Simulation summary

MACE-MPA-0 (machine-learned potential) run on Ti2Nb3N5 [P-6m2, hexagonal], biaxially strained by -0.8% in the (0001) plane finished: volume = 10.4 A^3/atom